r2SCAN with spin–orbit coupling run on Sr3RhO6 (C2/m) finished: rhodium orbital moment m_orb for the [0.09 1 −0.19] spin direction = 0.009 Bohr magnetons, rhodium orbital moment m_orb for the [1 −0.24 0.73] spin direction = 0.011 Bohr magnetons
r2SCAN+rVV10 run on Ba3AgIn (Cmcm) finished: main component Vzz of the EFG tensor at Ag = 1.62 ×10²¹ V/m², silver electric field gradient (EFG) asymmetry parameter = 0.62, main component Vzz of the EFG tensor at In = 3.86 ×10²¹ V/m², indium electric field gradient (EFG) asymmetry parameter = 0.28, In quadrupolar coupling magnitude = 72.1 MHz, position of the highest-frequency peak in the indium NQR spectrum = 11.9 MHz
DFT (r2SCAN) run on FeB-type LaSi finished: main component Vzz of the EFG tensor at La = 6.79 ×10²¹ V/m², lanthanum electric field gradient (EFG) asymmetry parameter = 0.02, La quadrupolar coupling magnitude = 33.8 MHz, position of the highest-frequency peak in the lanthanum NQR spectrum = 7.24 MHz, main component Vzz of the EFG tensor at Si = -3.26 ×10²¹ V/m², silicon electric field gradient (EFG) asymmetry parameter = 0.75
r2SCAN with spin–orbit coupling run on TiFeCo2Ir2Ga2 (P-4m2) finished: orbital magnetic moment of iron with spins along c = 0.084 Bohr magnetons, orbital magnetic moment of cobalt with spins along c = 0.023 Bohr magnetons, orbital magnetic moment of titanium with spins along the a axis = -0.011 Bohr magnetons, orbital magnetic moment of iron with spins along the a axis = 0.087 Bohr magnetons
r2SCAN with spin–orbit coupling run on CoNi (Pmmn) finished: magneto-crystalline anisotropy energy density K_MCA = 0.087 MJ/m³, anisotropy energy E_ani = 0.0057 meV per magnetic atom [experiment: Co0.5Ni0.5 (alloy, Fm-3m): magnetic anisotropy constant -0.0108 MJ/m³ (293 K, K1; composition in %)]
r2SCAN with HSE06 band edges run on Ca3Al2O6 (I4/mmm), calcium-on-aluminum antisite, Δμ at the growth limit of lowest defect ΔHf finished: defect formation enthalpy with the Fermi energy at midgap = 1.44 eV
hybrid DFT (HSE06) run on Rb3Ce3MgSe8 (R-3m) finished: calculated electronic band gap = 1.4 eV
r2SCAN with spin–orbit coupling run on Hf6Co5Ni (Immm) finished: magneto-crystalline anisotropy energy density K_MCA = 0.37 MJ/m³, anisotropy energy E_ani = 0.088 meV per magnetic atom, magnetic anisotropy field HK = 3.7 T, magnetic hardness parameter κ = 2.73, upper bound on (BH)_max = 12 kJ/m³
r2SCAN+rVV10 shifted to the HSE06 gap run on RbCuPuS3 (Cmcm) finished: direct absorption coefficient at 589 nm = 15 per μm
r2SCAN+rVV10 with HSE06 band edges run on PtTeS on PtTe2 (remark: unreliable, as it has next to no gap; this method missed its lab check) finished: conduction band offset of PtTeS with respect to PtTe2 = -0.562 eV
DFT (r2SCAN) run on ZrTaMn2Ir2Al2 (P-4m2), 193Ir Mössbauer spectrum finished: quadrupole splitting (QS) at the Ir site = -0.20 mm/s, main component Vzz of the EFG tensor at Ir = -1.31 ×10²¹ V/m², iridium electric field gradient (EFG) asymmetry parameter = 0.29
r2SCAN+rVV10 run on amorphous Si88C12 at 2.257 g/cm³ (remark: a learned potential made the glass) finished: average coordination number = 3.930
DFT (r2SCAN) run on Ca8AgAu2 (Cm), recoil-free γ-ray resonance absorption by gold-197 finished: quadrupole splitting (QS) at the Au site = -1.13 mm/s, main component Vzz of the EFG tensor at Au = -10.3 ×10²¹ V/m², gold electric field gradient (EFG) asymmetry parameter = 0.44
r2SCAN shifted to the HSE06 gap run on Ba5NbN4F2 (Amm2) finished: refractive index for 589 nm light polarised parallel to the a-axis = 2.36, index of refraction along b at a wavelength of 589 nm = 2.33, real part of the refractive index for E ∥ c at 589 nm = 1.98
r2SCAN with spin–orbit coupling run on Hf2CoP2 (P63/mmc) finished: magneto-crystalline anisotropy energy density K_MCA = 0.29 MJ/m³, anisotropy energy E_ani = 0.14 meV per magnetic atom
DFT (r2SCAN) run on ZnAlON (Pca21) (remark: signs depend on the cell's orientation) finished: NLO coefficient d33 = -0.29 pm/V